First-principles data

Task: estimate the r2SCAN+U result for Li7CuFe2O10 (space group C2/m, no. 12) (remark: the magnetic order is undecided).
Answer: magnetic moment 0.10 μB per atom

Task: estimate the r2SCAN meta-GGA result for Heusler Co2TaGa.
Answer: magnetic moment 0.50 μB per atom

In the lab, Fe3O4 (magnetite, Fd-3m) shows a saturation moment per atom of 0.57 μB (approximate value).
Task: estimate the r2SCAN+U result for iron(II,III) oxide (space group Cm, no. 8).
Answer: magnetic moment 0.71 μB per atom

Task: estimate the r2SCAN meta-GGA result for anti-K2NiF4-type Ba4Sb2O.
Answer: magnetic moment 0.00 μB per atom

Q: What does r2SCAN meta-GGA give for BaIn2P2 (space group P21/m, no. 11)?
A: The magnetic moment is 0.00 μB per atom.

Task: estimate the r2SCAN+U result for titanium(III) oxyfluoride (space group Pca21, no. 29) (remark: the magnetic order is undecided).
Answer: magnetic moment 0.33 μB per atom

Q: What does DFT (PBE) give for Cs2TlCuF6 (space group Fm-3m)?
A: The magnetic moment is 0.00 μB per atom.

Task: estimate the r2SCAN meta-GGA result for BaYCuCoO5 (space group P4/nmm, no. 129).
Answer: magnetic moment 0.00 μB per atom

Q: What does r2SCAN+rVV10 give for Na3LaBr6 (space group P-31c, no. 163)?
A: The magnetic moment is 0.00 μB per atom.

Task: estimate the DFT (PBE) result for HoAs (space group Fm-3m) (remark: 4f moments left out).
Answer: magnetic moment 0.00 μB per atom

Q: What does r2SCAN+U+rVV10 give for cubic cesium manganese chloride?
A: The magnetic moment is 0.00 μB per atom.

Q: What does r2SCAN+rVV10 give for CrBrCl (space group Cmc21)?
A: The magnetic moment is 0.00 μB per atom.

Task: estimate the r2SCAN+rVV10 result for Ba2PtTiSe6 (space group P-3m1, no. 164).
Answer: magnetic moment 0.00 μB per atom

Task: estimate the DFT (PBE) result for BeB2 (space group Cmcm).
Answer: magnetic moment 0.00 μB per atom

Q: What does r2SCAN meta-GGA give for Mg2ZnF6 (space group P42/mnm, no. 136)?
A: The magnetic moment is 0.00 μB per atom.

Task: estimate the r2SCAN+rVV10 result for melanothallite (Cu2OCl2).
Answer: magnetic moment 0.00 μB per atom

Task: estimate the r2SCAN meta-GGA result for Ra2GaPaO6 (space group Fm-3m, no. 225).
Answer: magnetic moment 0.00 μB per atom

Q: What does r2SCAN meta-GGA give for Li2MgBi (space group F-43m, no. 216) (remark: the magnetic order is undecided)?
A: The magnetic moment is 0.20 μB per atom.

Q: What does DFT (PBE) give for VCoB8 (space group P2/m, no. 10)?
A: The magnetic moment is 0.00 μB per atom.

Task: estimate the r2SCAN meta-GGA result for YAlB4 (space group Cmmm, no. 65).
Answer: magnetic moment 0.00 μB per atom

Measurements on Fe2CoGa (L2_1, Fm-3m) find a saturation moment per atom of 1.27 μB.
Q: What does DFT (PBE) give for Fe2CoGa (space group F-43m)?
A: The magnetic moment is 1.33 μB per atom.

Task: estimate the r2SCAN meta-GGA result for ordered K1.6Na0.4S (space group I4/m, no. 87).
Answer: magnetic moment 0.00 μB per atom

Q: What does r2SCAN meta-GGA give for PbHgO2 (space group C2/c, no. 15)?
A: The magnetic moment is 0.00 μB per atom.

Q: What does r2SCAN meta-GGA give for YPtGa2 (space group P63/mmc)?
A: The magnetic moment is 0.00 μB per atom.

Task: estimate the r2SCAN+rVV10 result for quartz-type germanium dioxide.
Answer: magnetic moment 0.00 μB per atom

Q: What does r2SCAN+rVV10 give for CoAuO2 (space group R-3m, no. 166)?
A: The magnetic moment is 0.00 μB per atom.

Q: What does DFT (PBE) give for Cs3MoF6 (space group P-31c, no. 163)?
A: The magnetic moment is 0.30 μB per atom.

Task: estimate the r2SCAN+rVV10 result for NiNbSe3 (space group C2/m, no. 12) (remark: the magnetic order is undecided).
Answer: magnetic moment 0.09 μB per atom

Q: What does HSE06 hybrid DFT give for Rb2HgF4 (space group P4/mmm, no. 123)?
A: The magnetic moment is 0.00 μB per atom.

Task: estimate the r2SCAN meta-GGA result for MnNb3N3 (space group Pm-3m).
Answer: magnetic moment 0.58 μB per atom

Q: What does r2SCAN meta-GGA give for La3SiBi2 (space group Cmcm)?
A: The magnetic moment is 0.08 μB per atom.

Task: estimate the r2SCANh result for tetragonal potassium niobate.
Answer: magnetic moment 0.00 μB per atom